DFT (r2SCAN) gives In4 La1 Mn1 in Pmma a number of 5s electrons per indium atom in filled states of 1.2, a mean energy of the filled indium 5s states measured from the Fermi level of -5.53 eV, a number of 5p electrons per indium atom in filled states of 2.1 and a mean energy of the filled indium 5p states measured from the Fermi level of -3.00 eV.

DFT (r2SCAN) gives Au2 Ca1 Sb1 in Pmmm a number of 5d electrons per gold atom in filled states of 9.8, a mean energy of the filled gold 5d states measured from the Fermi level of -4.58 eV, a number of 5s electrons per antimony atom in filled states of 1.8, a mean energy of the filled antimony 5s states measured from the Fermi level of -9.56 eV, a number of 5p electrons per antimony atom in filled states of 4.0 and a mean energy of the filled antimony 5p states measured from the Fermi level of -3.20 eV.

r2SCAN+rVV10 gives Br4 Ga1 In1 Zn1 in P21/m a number of 3d electrons per zinc atom in filled states of 10, a VBM-referenced center of mass of the occupied Zn 3d partial DOS of -6.34 eV, a number of 5s electrons per indium atom in filled states of 2.0, a VBM-referenced center of mass of the occupied In 5s partial DOS of -2.20 eV, a number of 5p electrons per indium atom in filled states of 0.8 and a number of 4s electrons per gallium atom in filled states of 2.0.

DFT (r2SCAN) predicts that Ge2 Ru2 Tm1 in I4/mmm has a number of 5d electrons per thulium atom in filled states of 1.9, a mean energy of the filled thulium 5d states measured from the Fermi level of -2.77 eV, a number of 4d electrons per ruthenium atom in filled states of 7.5, a mean energy of the filled ruthenium 4d states measured from the Fermi level of -2.27 eV, a number of 4s electrons per germanium atom in filled states of 1.3 and a mean energy of the filled germanium 4s states measured from the Fermi level of -9.41 eV.

DFT (r2SCAN) predicts that Sr2Cu3AgP4 in P-4m2 has a number of 3d electrons per copper atom in filled states of 9.7, a mean energy of the filled copper 3d states measured from the Fermi level of -3.26 eV, a number of 4d electrons per silver atom in filled states of 9.8, a mean energy of the filled silver 4d states measured from the Fermi level of -5.10 eV, a number of 3p electrons per phosphorus atom in filled states of 4.2 and a mean energy of the filled phosphorus 3p states measured from the Fermi level of -3.33 eV.

DFT (r2SCAN) gives Al2 Au2 Ca1 Mg1 in P-3m1 a number of 5d electrons per gold atom in filled states of 9.7, a mean energy of the filled gold 5d states measured from the Fermi level of -5.50 eV, a number of 3p electrons per aluminum atom in filled states of 2.9 and a mean energy of the filled aluminum 3p states measured from the Fermi level of -2.99 eV.

DFT (r2SCAN) predicts that Pd5 Sb3 Sr2 in Ibam has a number of 4d electrons per palladium atom in filled states of 9.5, a mean energy of the filled palladium 4d states measured from the Fermi level of -2.97 eV, a number of 5s electrons per antimony atom in filled states of 1.6, a mean energy of the filled antimony 5s states measured from the Fermi level of -9.88 eV, a number of 5p electrons per antimony atom in filled states of 3.7 and a mean energy of the filled antimony 5p states measured from the Fermi level of -3.39 eV.

DFT (r2SCAN) gives Sn2 Sr3 in P43212 a number of 5s electrons per tin atom in filled states of 1.7, a VBM-referenced center of mass of the occupied Sn 5s partial DOS of -6.70 eV, a number of 5p electrons per tin atom in filled states of 4.0 and a VBM-referenced center of mass of the occupied Sn 5p partial DOS of -1.33 eV.

DFT (r2SCAN) gives Ti2Rh4Zn3 in P-3m1 a number of 3d electrons per titanium atom in filled states of 2.8, a mean energy of the filled titanium 3d states measured from the Fermi level of -2.61 eV, a number of 4d electrons per rhodium atom in filled states of 8.5, a mean energy of the filled rhodium 4d states measured from the Fermi level of -2.85 eV, a number of 3d electrons per zinc atom in filled states of 10 and a mean energy of the filled zinc 3d states measured from the Fermi level of -7.28 eV.

DFT (r2SCAN) predicts that Au1 Rh3 Sn4 Sr2 in P-4m2 has a number of 5p electrons per tin atom in filled states of 2.9 and a mean energy of the filled tin 5p states measured from the Fermi level of -2.95 eV.

r2SCAN+rVV10 predicts that Br8 Ge1 Pb3 in R-3m has a number of 6s electrons per lead atom in filled states of 2.0, a VBM-referenced center of mass of the occupied Pb 6s partial DOS of -6.58 eV, a number of 6p electrons per lead atom in filled states of 1.4, a number of 4s electrons per germanium atom in filled states of 2.0, a VBM-referenced center of mass of the occupied Ge 4s partial DOS of -6.13 eV and a number of 4p electrons per germanium atom in filled states of 1.6.

r2SCAN+U predicts that Mn1 Ni2 O6 Sb1 in P1 has a number of 3d electrons per nickel atom in filled states of 8.2, a VBM-referenced center of mass of the occupied Ni 3d partial DOS of -2.99 eV, a number of 3d electrons per manganese atom in filled states of 4.9, a VBM-referenced center of mass of the occupied Mn 3d partial DOS of -3.78 eV, a number of 5s electrons per antimony atom in filled states of 0.7 and a VBM-referenced center of mass of the occupied Sb 5s partial DOS of -8.92 eV.

DFT (r2SCAN) predicts that Ag6 Ba1 Sn2 in P4/mmm has a number of 5p electrons per tin atom in filled states of 3.4 and a mean energy of the filled tin 5p states measured from the Fermi level of -2.44 eV.

DFT (r2SCAN) gives Cu1 In3 Pd2 Sc3 in P-62m a number of 5s electrons per indium atom in filled states of 1.2, a mean energy of the filled indium 5s states measured from the Fermi level of -5.91 eV, a number of 5p electrons per indium atom in filled states of 2.6 and a mean energy of the filled indium 5p states measured from the Fermi level of -2.63 eV.

r2SCAN+rVV10 gives C2H4O2N2 in P21/c a number of 2p electrons per carbon atom in filled states of 2.1, a VBM-referenced center of mass of the occupied C 2p partial DOS of -6.35 eV, a number of 1s electrons per hydrogen atom in filled states of 0.6, a VBM-referenced center of mass of the occupied H 1s partial DOS of -7.43 eV, a number of 2p electrons per oxygen atom in filled states of 4.7 and a VBM-referenced center of mass of the occupied O 2p partial DOS of -3.40 eV.

r2SCAN+rVV10 predicts that C10H13CuN3O6 in P-1 has a number of 2p electrons per nitrogen atom in filled states of 3.5, a VBM-referenced center of mass of the occupied N 2p partial DOS of -4.93 eV, a number of 1s electrons per hydrogen atom in filled states of 0.6, a VBM-referenced center of mass of the occupied H 1s partial DOS of -6.19 eV, a number of 3d electrons per copper atom in filled states of 9.3 and a VBM-referenced center of mass of the occupied Cu 3d partial DOS of -1.98 eV.

DFT (r2SCAN) gives Ba2 Ni5 Sn4 in C2/m a number of 5p electrons per tin atom in filled states of 3.3 and a mean energy of the filled tin 5p states measured from the Fermi level of -2.63 eV.

DFT (r2SCAN) gives Au1 O1 Te1 Y1 in P4/nmm a number of 4d electrons per yttrium atom in filled states of 1.4, a VBM-referenced center of mass of the occupied Y 4d partial DOS of -4.38 eV, a number of 5d electrons per gold atom in filled states of 9.8, a VBM-referenced center of mass of the occupied Au 5d partial DOS of -4.20 eV, a number of 2p electrons per oxygen atom in filled states of 4.9 and a VBM-referenced center of mass of the occupied O 2p partial DOS of -4.35 eV.

DFT (r2SCAN) predicts that ScPd2Ge in Cmcm has a number of 4p electrons per germanium atom in filled states of 3.0 and a mean energy of the filled germanium 4p states measured from the Fermi level of -3.84 eV.

r2SCAN+U predicts that O32 V1 Zr15 in P1 has a number of 4d electrons per zirconium atom in filled states of 1.7, a VBM-referenced center of mass of the occupied Zr 4d partial DOS of -4.21 eV, a number of 3d electrons per vanadium atom in filled states of 2.9, a VBM-referenced center of mass of the occupied V 3d partial DOS of -3.20 eV, a number of 2p electrons per oxygen atom in filled states of 4.9 and a VBM-referenced center of mass of the occupied O 2p partial DOS of -3.24 eV.

DFT (r2SCAN) predicts that Co2 Ge1 Y6 in Immm has a number of 4p electrons per germanium atom in filled states of 3.2 and a mean energy of the filled germanium 4p states measured from the Fermi level of -2.32 eV.

r2SCAN+U gives Mn1 Na2 O7 P2 in P-1 a number of 3d electrons per manganese atom in filled states of 5.2, a VBM-referenced center of mass of the occupied Mn 3d partial DOS of -1.88 eV, a number of 3p electrons per phosphorus atom in filled states of 1.1, a VBM-referenced center of mass of the occupied P 3p partial DOS of -6.26 eV, a number of 2p electrons per oxygen atom in filled states of 5.1 and a VBM-referenced center of mass of the occupied O 2p partial DOS of -3.92 eV.

DFT (r2SCAN) predicts that Al3 Au1 Ge2 La3 in P-62m has a number of 5d electrons per lanthanum atom in filled states of 2.2, a mean energy of the filled lanthanum 5d states measured from the Fermi level of -2.45 eV, a number of 4f electrons per lanthanum atom in filled states of 0.2, a mean energy of the filled lanthanum 4f states measured from the Fermi level of -1.81 eV, a number of 5d electrons per gold atom in filled states of 9.5 and a mean energy of the filled gold 5d states measured from the Fermi level of -5.73 eV.

DFT (r2SCAN) predicts that Al1 Pd1 Tm1 in Pnma has a number of 5d electrons per thulium atom in filled states of 2.0, a mean energy of the filled thulium 5d states measured from the Fermi level of -2.65 eV, a number of 4d electrons per palladium atom in filled states of 9.2, a mean energy of the filled palladium 4d states measured from the Fermi level of -4.03 eV, a number of 3p electrons per aluminum atom in filled states of 2.3 and a mean energy of the filled aluminum 3p states measured from the Fermi level of -2.88 eV.

r2SCAN+rVV10 gives Cl8 Ge2 K1 Y1 in P-1 a number of 3p electrons per potassium atom in filled states of 6.0, a VBM-referenced center of mass of the occupied K 3p partial DOS of -11.79 eV, a number of 4d electrons per yttrium atom in filled states of 1.6, a number of 4s electrons per germanium atom in filled states of 1.9, a VBM-referenced center of mass of the occupied Ge 4s partial DOS of -5.16 eV and a number of 4p electrons per germanium atom in filled states of 1.5.

r2SCAN+rVV10 predicts that Mn1 Na2 Te3 in C2/m has a number of 3d electrons per manganese atom in filled states of 5.5, a mean energy of the filled manganese 3d states measured from the Fermi level of -3.39 eV, a number of 5s electrons per tellurium atom in filled states of 1.8, a mean energy of the filled tellurium 5s states measured from the Fermi level of -10.77 eV, a number of 5p electrons per tellurium atom in filled states of 4.8 and a mean energy of the filled tellurium 5p states measured from the Fermi level of -2.25 eV.

DFT (r2SCAN) predicts that ordered Hf1.5Zr0.5Ni in Fmm2 has a number of 5d electrons per hafnium atom in filled states of 3.1, a mean energy of the filled hafnium 5d states measured from the Fermi level of -1.73 eV, a number of 4d electrons per zirconium atom in filled states of 3.2, a mean energy of the filled zirconium 4d states measured from the Fermi level of -1.64 eV, a number of 3d electrons per nickel atom in filled states of 8.8 and a mean energy of the filled nickel 3d states measured from the Fermi level of -2.42 eV.

DFT (r2SCAN) gives Al1 In2 Pd1 Pt2 Ti3 in Amm2 a number of 3d electrons per titanium atom in filled states of 2.8, a mean energy of the filled titanium 3d states measured from the Fermi level of -2.05 eV, a number of 4d electrons per palladium atom in filled states of 9.3, a mean energy of the filled palladium 4d states measured from the Fermi level of -4.13 eV, a number of 5d electrons per platinum atom in filled states of 8.9 and a mean energy of the filled platinum 5d states measured from the Fermi level of -4.07 eV.

r2SCAN+rVV10 gives Rb2TlMg2Br7 in I4/mmm a number of 4p electrons per rubidium atom in filled states of 6.0, a VBM-referenced center of mass of the occupied Rb 4p partial DOS of -9.33 eV, a number of 6s electrons per thallium atom in filled states of 2.0, a VBM-referenced center of mass of the occupied Tl 6s partial DOS of -3.34 eV, a number of 6p electrons per thallium atom in filled states of 0.7 and a number of 4p electrons per bromine atom in filled states of 5.7.

r2SCAN+rVV10 gives C15H11Br2CuN2O in P-1 a number of 2p electrons per nitrogen atom in filled states of 3.2, a VBM-referenced center of mass of the occupied N 2p partial DOS of -6.32 eV, a number of 1s electrons per hydrogen atom in filled states of 0.7, a VBM-referenced center of mass of the occupied H 1s partial DOS of -6.78 eV, a number of 3d electrons per copper atom in filled states of 9.7 and a VBM-referenced center of mass of the occupied Cu 3d partial DOS of -1.28 eV.

r2SCAN+U predicts that Am2 Co1 O14 S2 Te2 in P-1 has a number of 2p electrons per oxygen atom in filled states of 4.9 and a VBM-referenced center of mass of the occupied O 2p partial DOS of -4.34 eV.

r2SCAN+U predicts that Mn1 O4 Sb1 in I41md has a number of 2p electrons per oxygen atom in filled states of 5.1 and a mean energy of the filled oxygen 2p states measured from the Fermi level of -4.00 eV.